{"compound": "hexagonal GaN", "system": "fluorine interstitial defect complexed with substitutional cadmium on the gallium site, energetically preferred configuration in each charge state", "method": "HSE", "remark": "the pair may not be bound; not checked against measurements", "ΔE^f (q = -2, EF = Ev, hydrostatic, ΔV/V0 = -1.5%) [meV]": 325, "ΔE^f (q = -2, EF = Ev, hydrostatic, ΔV/V0 = +1.5%) [meV]": -316, "formation energy at -2% (001) biaxial strain relative to the unstrained crystal, charge state -2, Fermi level at the valence band maximum [meV]": 561, "formation energy at +2% (001) biaxial strain relative to the unstrained crystal, charge state -2, Fermi level at the valence band maximum [meV]": -844, "change in defect formation energy at -1% strain under uniaxial stress along [100] for charge state -2, most favorable orientation, Fermi level at the VBM [meV]": 17, "change in defect formation energy at +1% strain under uniaxial stress along [100] for charge state -2, most favorable orientation, Fermi level at the VBM [meV]": -176}
{"compound": "cubic Sc2O3", "space_group": "Ia-3", "system": "Zr on Sc's site next to a vacancy of O, in its lowest form at each charge", "method": "HSE", "remark": "not checked against measurements", "ΔE^f (q = +1, EF = Ev, hydrostatic, ΔV/V0 = -1.5%) [meV]": 24, "ΔE^f (q = +1, EF = Ev, hydrostatic, ΔV/V0 = +1.5%) [meV]": -28, "ΔEf at -2% biaxial strain in the (001) plane, lowest-energy defect orientation, q = +1, EF = E_VBM [meV]": 67, "ΔEf at +2% biaxial strain in the (001) plane, lowest-energy defect orientation, q = +1, EF = E_VBM [meV]": 13, "change in defect formation energy at -1% strain under uniaxial stress along [110] for charge state +1, most favorable orientation, Fermi level at the VBM [meV]": 10, "change in defect formation energy at +1% strain under uniaxial stress along [110] for charge state +1, most favorable orientation, Fermi level at the VBM [meV]": 2}
{"compound": "4H-SiC", "space_group": "P63mc", "system": "P on Si's site next to S on C's site, in its lowest form at each charge", "method": "HSE", "remark": "the pair may not be bound; not checked against measurements", "ΔE^f (q = +2, EF = Ev, hydrostatic, ΔV/V0 = -1.5%) [meV]": 192, "ΔE^f (q = +2, EF = Ev, hydrostatic, ΔV/V0 = +1.5%) [meV]": -189, "formation energy at -2% (001) biaxial strain relative to the unstrained crystal, charge state +2, Fermi level at the valence band maximum [meV]": 662, "formation energy at +2% (001) biaxial strain relative to the unstrained crystal, charge state +2, Fermi level at the valence band maximum [meV]": -328, "change in defect formation energy at -1% strain under uniaxial stress along [100] for charge state +2, most favorable orientation, Fermi level at the VBM [meV]": 203, "change in defect formation energy at +1% strain under uniaxial stress along [100] for charge state +2, most favorable orientation, Fermi level at the VBM [meV]": -48}
{"compound": "B1 MgO", "system": "substitutional nitrogen on the oxygen site complexed with substitutional lithium on the magnesium site, energetically preferred configuration in each charge state", "method": "HSE", "remark": "the supercell may bias an open shell's anisotropy; not checked against measurements", "ΔE^f (q = +3, EF = Ev, hydrostatic, ΔV/V0 = -1.5%) [meV]": 235, "ΔE^f (q = +3, EF = Ev, hydrostatic, ΔV/V0 = +1.5%) [meV]": -238, "ΔEf at -2% biaxial strain in the (001) plane, lowest-energy defect orientation, q = +3, EF = E_VBM [meV]": 534, "ΔEf at +2% biaxial strain in the (001) plane, lowest-energy defect orientation, q = +3, EF = E_VBM [meV]": -410, "change in defect formation energy at -1% strain under uniaxial stress along [110] for charge state +3, most favorable orientation, Fermi level at the VBM [meV]": 135, "change in defect formation energy at +1% strain under uniaxial stress along [110] for charge state +3, most favorable orientation, Fermi level at the VBM [meV]": -46}
{"compound": "diamond-cubic Ge", "space_group": "Fd-3m", "system": "Al on Ge's site next to a vacancy of Ge, in its lowest form at each charge", "method": "HSE", "ΔE^f (q = -3, EF = Ev, hydrostatic, ΔV/V0 = -1.5%) [meV]": -184, "ΔE^f (q = -3, EF = Ev, hydrostatic, ΔV/V0 = +1.5%) [meV]": 164, "ΔEf at -2% biaxial strain in the (001) plane, lowest-energy defect orientation, q = -3, EF = E_VBM [meV]": -668, "ΔEf at +2% biaxial strain in the (001) plane, lowest-energy defect orientation, q = -3, EF = E_VBM [meV]": -289, "change in defect formation energy at -1% strain under uniaxial stress along [110] for charge state -3, most favorable orientation, Fermi level at the VBM [meV]": -364, "change in defect formation energy at +1% strain under uniaxial stress along [110] for charge state -3, most favorable orientation, Fermi level at the VBM [meV]": -138}
{"compound": "baddeleyite (ZrO₂)", "system": "substitutional yttrium on the zirconium site complexed with substitutional lanthanum on the zirconium site, energetically preferred configuration in each charge state", "method": "HSE", "remark": "not checked against measurements", "hydrostatic strain-induced shift in formation energy for charge state q = 0 at ΔV/V = -1.5% [meV]": 347, "hydrostatic strain-induced shift in formation energy for charge state q = 0 at ΔV/V = +1.5% [meV]": -382, "E_form(ε_biax = -2%) − E_form(ε_biax = 0), (001) plane, q = 0 [meV]": 571, "E_form(ε_biax = +2%) − E_form(ε_biax = 0), (001) plane, q = 0 [meV]": -656, "change in defect formation energy at -1% strain under uniaxial stress along [100], charge state 0 [meV]": 60, "change in defect formation energy at +1% strain under uniaxial stress along [100], charge state 0 [meV]": -77}
{"compound": "cubic AlAs", "system": "aluminum vacancy complexed with substitutional oxygen on the arsenic site, energetically preferred configuration in each charge state", "method": "HSE", "remark": "the spin is unsure; not checked against measurements", "hydrostatic strain-induced shift in formation energy for charge state q = 0 at ΔV/V = -1.5% [meV]": -235, "hydrostatic strain-induced shift in formation energy for charge state q = 0 at ΔV/V = +1.5% [meV]": 208, "ΔEf at -2% biaxial strain in the (001) plane, lowest-energy defect orientation, q = 0 [meV]": -389, "ΔEf at +2% biaxial strain in the (001) plane, lowest-energy defect orientation, q = 0 [meV]": 236, "change in defect formation energy at -1% strain under uniaxial stress along [110] for charge state 0, most favorable orientation [meV]": -148, "change in defect formation energy at +1% strain under uniaxial stress along [110] for charge state 0, most favorable orientation [meV]": 12}
{"compound": "wurtzite AlN", "system": "substitutional hafnium on the aluminum site complexed with substitutional boron on the aluminum site, energetically preferred configuration in each charge state", "method": "HSE", "remark": "not checked against measurements", "hydrostatic strain-induced shift in formation energy for charge state q = 0 at ΔV/V = -1.5% [meV]": -33, "hydrostatic strain-induced shift in formation energy for charge state q = 0 at ΔV/V = +1.5% [meV]": 31, "E_form(ε_biax = -2%) − E_form(ε_biax = 0), (001) plane, q = 0 [meV]": 96, "E_form(ε_biax = +2%) − E_form(ε_biax = 0), (001) plane, q = 0 [meV]": -124, "change in defect formation energy at -1% strain under uniaxial stress along [100] for charge state 0, most favorable orientation [meV]": -5, "change in defect formation energy at +1% strain under uniaxial stress along [100] for charge state 0, most favorable orientation [meV]": -48}
{"compound": "monoclinic HfO₂", "space_group": "P2₁/c, monoclinic", "system": "hydrogen interstitial defect complexed with substitutional scandium on the hafnium site, energetically preferred configuration in each charge state", "method": "HSE", "remark": "not checked against measurements", "hydrostatic strain-induced shift in formation energy for charge state q = 0 at ΔV/V = -1.5% [meV]": -2, "hydrostatic strain-induced shift in formation energy for charge state q = 0 at ΔV/V = +1.5% [meV]": -6, "E_form(ε_biax = -2%) − E_form(ε_biax = 0), (001) plane, q = 0 [meV]": 96, "E_form(ε_biax = +2%) − E_form(ε_biax = 0), (001) plane, q = 0 [meV]": -86, "change in defect formation energy at -1% strain under uniaxial stress along [100], charge state 0 [meV]": 17, "change in defect formation energy at +1% strain under uniaxial stress along [100], charge state 0 [meV]": -21}
{"compound": "α-quartz GeO₂", "space_group": "P3₁21, trigonal", "system": "substitutional fluorine on the oxygen site complexed with substitutional aluminum on the germanium site, energetically preferred configuration in each charge state", "method": "HSE", "remark": "not checked against measurements", "hydrostatic strain-induced shift in formation energy for charge state q = 0 at ΔV/V = -1.5% [meV]": 17, "hydrostatic strain-induced shift in formation energy for charge state q = 0 at ΔV/V = +1.5% [meV]": -19, "E_form(ε_biax = -2%) − E_form(ε_biax = 0), (001) plane, q = 0 [meV]": 33, "E_form(ε_biax = +2%) − E_form(ε_biax = 0), (001) plane, q = 0 [meV]": -43, "change in defect formation energy at -1% strain under uniaxial stress along [100] for charge state 0, most favorable orientation [meV]": -3, "change in defect formation energy at +1% strain under uniaxial stress along [100] for charge state 0, most favorable orientation [meV]": -19}
{"compound": "c-In₂O₃", "system": "substitutional germanium on the indium site complexed with substitutional carbon on the oxygen site, energetically preferred configuration in each charge state", "method": "HSE", "remark": "not checked against measurements", "ΔE^f (q = +3, EF = Ev, hydrostatic, ΔV/V0 = -1.5%) [meV]": 158, "ΔE^f (q = +3, EF = Ev, hydrostatic, ΔV/V0 = +1.5%) [meV]": -171, "ΔEf at -2% biaxial strain in the (001) plane, lowest-energy defect orientation, q = +3, EF = E_VBM [meV]": 200, "ΔEf at +2% biaxial strain in the (001) plane, lowest-energy defect orientation, q = +3, EF = E_VBM [meV]": -234, "change in defect formation energy at -1% strain under uniaxial stress along [110] for charge state +3, most favorable orientation, Fermi level at the VBM [meV]": -73, "change in defect formation energy at +1% strain under uniaxial stress along [110] for charge state +3, most favorable orientation, Fermi level at the VBM [meV]": -126}
{"compound": "A-type La₂O₃", "system": "substitutional zirconium on the lanthanum site complexed with substitutional germanium on the lanthanum site, energetically preferred configuration in each charge state", "method": "HSE", "remark": "not checked against measurements", "ΔE^f (q = +2, EF = Ev, hydrostatic, ΔV/V0 = -1.5%) [meV]": -53, "ΔE^f (q = +2, EF = Ev, hydrostatic, ΔV/V0 = +1.5%) [meV]": 24, "formation energy at -2% (001) biaxial strain relative to the unstrained crystal, charge state +2, Fermi level at the valence band maximum [meV]": -718, "formation energy at +2% (001) biaxial strain relative to the unstrained crystal, charge state +2, Fermi level at the valence band maximum [meV]": 679, "change in defect formation energy at -1% strain under uniaxial stress along [100] for charge state +2, most favorable orientation, Fermi level at the VBM [meV]": 3, "change in defect formation energy at +1% strain under uniaxial stress along [100] for charge state +2, most favorable orientation, Fermi level at the VBM [meV]": 78}
{"compound": "alpha-quartz SiO₂", "space_group": "P3₂21, trigonal", "system": "substitutional sulfur on the oxygen site complexed with substitutional nitrogen on the oxygen site, energetically preferred configuration in each charge state", "method": "HSE", "remark": "the supercell may bias an open shell's anisotropy; not checked against measurements", "hydrostatic strain-induced shift in formation energy for charge state q = 0 at ΔV/V = -1.5% [meV]": 62, "hydrostatic strain-induced shift in formation energy for charge state q = 0 at ΔV/V = +1.5% [meV]": -58, "E_form(ε_biax = -2%) − E_form(ε_biax = 0), (001) plane, q = 0 [meV]": 190, "E_form(ε_biax = +2%) − E_form(ε_biax = 0), (001) plane, q = 0 [meV]": -169, "change in defect formation energy at -1% strain under uniaxial stress along [100] for charge state 0, most favorable orientation [meV]": 33, "change in defect formation energy at +1% strain under uniaxial stress along [100] for charge state 0, most favorable orientation [meV]": -56}
{"compound": "HfZrO4", "space_group": "Pc", "system": "Sc on Hf's site next to interstitial H, an ordered alloy, in its lowest form at each charge", "method": "HSE", "remark": "not checked against measurements", "hydrostatic strain-induced shift in formation energy for charge state q = 0 at ΔV/V = -1.5% [meV]": 31, "hydrostatic strain-induced shift in formation energy for charge state q = 0 at ΔV/V = +1.5% [meV]": -35, "E_form(ε_biax = -2%) − E_form(ε_biax = 0), (001) plane, q = 0 [meV]": 16, "E_form(ε_biax = +2%) − E_form(ε_biax = 0), (001) plane, q = 0 [meV]": -37, "change in defect formation energy at -1% strain under uniaxial stress along [100], charge state 0 [meV]": 5, "change in defect formation energy at +1% strain under uniaxial stress along [100], charge state 0 [meV]": -4}
{"compound": "cubic GaAs", "system": "substitutional antimony on the gallium site, energetically preferred configuration in each charge state", "method": "HSE", "ΔE^f (q = +1, EF = Ev, hydrostatic, ΔV/V0 = -1.5%) [meV]": 123, "ΔE^f (q = +1, EF = Ev, hydrostatic, ΔV/V0 = +1.5%) [meV]": -118, "formation energy at -2% (001) biaxial strain relative to the unstrained crystal, charge state +1, Fermi level at the valence band maximum [meV]": 259, "formation energy at +2% (001) biaxial strain relative to the unstrained crystal, charge state +1, Fermi level at the valence band maximum [meV]": -53, "change in defect formation energy at -1% strain under uniaxial stress along [110], charge state +1, Fermi level at the VBM [meV]": 98, "change in defect formation energy at +1% strain under uniaxial stress along [110], charge state +1, Fermi level at the VBM [meV]": -19}
{"compound": "β-Si₃N₄", "system": "silicon-on-nitrogen antisite defect complexed with substitutional germanium on the silicon site, energetically preferred configuration in each charge state", "method": "HSE", "remark": "not checked against measurements", "ΔE^f (q = -1, EF = Ev, hydrostatic, ΔV/V0 = -1.5%) [meV]": 292, "ΔE^f (q = -1, EF = Ev, hydrostatic, ΔV/V0 = +1.5%) [meV]": -302, "formation energy at -2% (001) biaxial strain relative to the unstrained crystal, charge state -1, Fermi level at the valence band maximum [meV]": 475, "formation energy at +2% (001) biaxial strain relative to the unstrained crystal, charge state -1, Fermi level at the valence band maximum [meV]": -552, "change in defect formation energy at -1% strain under uniaxial stress along [100] for charge state -1, most favorable orientation, Fermi level at the VBM [meV]": -119, "change in defect formation energy at +1% strain under uniaxial stress along [100] for charge state -1, most favorable orientation, Fermi level at the VBM [meV]": -228}
{"compound": "zincblende GaP", "system": "substitutional zinc on the gallium site complexed with substitutional cadmium on the gallium site, energetically preferred configuration in each charge state", "method": "HSE", "remark": "not checked against measurements", "hydrostatic strain-induced shift in formation energy for charge state q = 0 at ΔV/V = -1.5% [meV]": 68, "hydrostatic strain-induced shift in formation energy for charge state q = 0 at ΔV/V = +1.5% [meV]": -69, "ΔEf at -2% biaxial strain in the (001) plane, lowest-energy defect orientation, q = 0 [meV]": -68, "change in defect formation energy at -1% strain under uniaxial stress along [110] for charge state 0, most favorable orientation [meV]": -86, "change in defect formation energy at +1% strain under uniaxial stress along [110] for charge state 0, most favorable orientation [meV]": -67}
{"compound": "alpha-Al₂O₃", "space_group": "R-3c, rhombohedral", "system": "substitutional lanthanum on the aluminum site complexed with substitutional hafnium on the aluminum site, energetically preferred configuration in each charge state", "method": "HSE", "remark": "not checked against measurements", "ΔE^f (q = +1, EF = Ev, hydrostatic, ΔV/V0 = -1.5%) [meV]": 694, "ΔE^f (q = +1, EF = Ev, hydrostatic, ΔV/V0 = +1.5%) [meV]": -673, "formation energy at -2% (001) biaxial strain relative to the unstrained crystal, charge state +1, Fermi level at the valence band maximum [meV]": 1915, "formation energy at +2% (001) biaxial strain relative to the unstrained crystal, charge state +1, Fermi level at the valence band maximum [meV]": -1557, "change in defect formation energy at -1% strain under uniaxial stress along [100] for charge state +1, most favorable orientation, Fermi level at the VBM [meV]": 327, "change in defect formation energy at +1% strain under uniaxial stress along [100] for charge state +1, most favorable orientation, Fermi level at the VBM [meV]": -281}
{"compound": "zincblende CdTe", "system": "cadmium vacancy complexed with substitutional arsenic on the tellurium site, energetically preferred configuration in each charge state", "method": "HSE", "remark": "not checked against measurements", "ΔE^f (q = -2, EF = Ev, hydrostatic, ΔV/V0 = -1.5%) [meV]": -126, "ΔE^f (q = -2, EF = Ev, hydrostatic, ΔV/V0 = +1.5%) [meV]": 100, "ΔEf at -2% biaxial strain in the (001) plane, lowest-energy defect orientation, q = -2, EF = E_VBM [meV]": -242, "ΔEf at +2% biaxial strain in the (001) plane, lowest-energy defect orientation, q = -2, EF = E_VBM [meV]": -101, "change in defect formation energy at -1% strain under uniaxial stress along [110] for charge state -2, most favorable orientation, Fermi level at the VBM [meV]": -113, "change in defect formation energy at +1% strain under uniaxial stress along [110] for charge state -2, most favorable orientation, Fermi level at the VBM [meV]": -26}
{"compound": "diamond cubic Si", "system": "bismuth–vacancy pair (E center), energetically preferred configuration in each charge state", "method": "HSE", "remark": "the spin is unsure", "ΔE^f (q = +1, EF = Ev, hydrostatic, ΔV/V0 = -1.5%) [meV]": 12, "ΔE^f (q = +1, EF = Ev, hydrostatic, ΔV/V0 = +1.5%) [meV]": -33, "ΔEf at +2% biaxial strain in the (001) plane, lowest-energy defect orientation, q = +1, EF = E_VBM [meV]": 34, "change in defect formation energy at -1% strain under uniaxial stress along [110] for charge state +1, most favorable orientation, Fermi level at the VBM [meV]": 0, "change in defect formation energy at +1% strain under uniaxial stress along [110] for charge state +1, most favorable orientation, Fermi level at the VBM [meV]": -28}
{"compound": "rhombohedral LaAlO₃", "system": "lanthanum vacancy complexed with substitutional nitrogen on the oxygen site, energetically preferred configuration in each charge state", "method": "HSE", "remark": "rough, as the host's stress is far from linear; not checked against measurements", "ΔE^f (q = +2, EF = Ev, hydrostatic, ΔV/V0 = -1.5%) [meV]": 119, "ΔE^f (q = +2, EF = Ev, hydrostatic, ΔV/V0 = +1.5%) [meV]": -136, "formation energy at +2% (001) biaxial strain relative to the unstrained crystal, charge state +2, Fermi level at the valence band maximum [meV]": -197, "change in defect formation energy at -1% strain under uniaxial stress along [100] for charge state +2, most favorable orientation, Fermi level at the VBM [meV]": 165}
{"compound": "C", "space_group": "Fd-3m", "system": "As on C's site next to interstitial C, in its lowest form at each charge", "method": "HSE", "hydrostatic strain-induced shift in formation energy for charge state q = 0 at ΔV/V = -1.5% [meV]": 920, "hydrostatic strain-induced shift in formation energy for charge state q = 0 at ΔV/V = +1.5% [meV]": -896, "ΔEf at -2% biaxial strain in the (001) plane, lowest-energy defect orientation, q = 0 [meV]": 1319, "ΔEf at +2% biaxial strain in the (001) plane, lowest-energy defect orientation, q = 0 [meV]": -2492, "change in defect formation energy at -1% strain under uniaxial stress along [110] for charge state 0, most favorable orientation [meV]": 265, "change in defect formation energy at +1% strain under uniaxial stress along [110] for charge state 0, most favorable orientation [meV]": -694}
{"compound": "HfSiO4", "space_group": "I41/amd", "system": "Co on Hf's site, in its lowest form at each charge", "method": "HSE", "remark": "the supercell may bias an open shell's anisotropy; not checked against measurements", "hydrostatic strain-induced shift in formation energy for charge state q = 0 at ΔV/V = -1.5% [meV]": -75, "hydrostatic strain-induced shift in formation energy for charge state q = 0 at ΔV/V = +1.5% [meV]": 58, "E_form(ε_biax = -2%) − E_form(ε_biax = 0), (001) plane, q = 0 [meV]": -294, "E_form(ε_biax = +2%) − E_form(ε_biax = 0), (001) plane, q = 0 [meV]": 136, "change in defect formation energy at -1% strain under uniaxial stress along [100] for charge state 0, most favorable orientation [meV]": -83, "change in defect formation energy at +1% strain under uniaxial stress along [100] for charge state 0, most favorable orientation [meV]": 20}
{"compound": "cubic ZnTe", "system": "substitutional aluminum on the zinc site complexed with substitutional aluminum on the zinc site, energetically preferred configuration in each charge state", "method": "HSE", "remark": "the pair may not be bound; not checked against measurements", "ΔE^f (q = +2, EF = Ev, hydrostatic, ΔV/V0 = -1.5%) [meV]": 64, "ΔE^f (q = +2, EF = Ev, hydrostatic, ΔV/V0 = +1.5%) [meV]": -62, "ΔEf at -2% biaxial strain in the (001) plane, lowest-energy defect orientation, q = +2, EF = E_VBM [meV]": 194, "ΔEf at +2% biaxial strain in the (001) plane, lowest-energy defect orientation, q = +2, EF = E_VBM [meV]": 116, "change in defect formation energy at -1% strain under uniaxial stress along [110] for charge state +2, most favorable orientation, Fermi level at the VBM [meV]": 114, "change in defect formation energy at +1% strain under uniaxial stress along [110] for charge state +2, most favorable orientation, Fermi level at the VBM [meV]": 30}